Calculations on Mg2HgCdS4 (I-42m) with HSE06 yield a calculated least direct gap of 2.62 eV.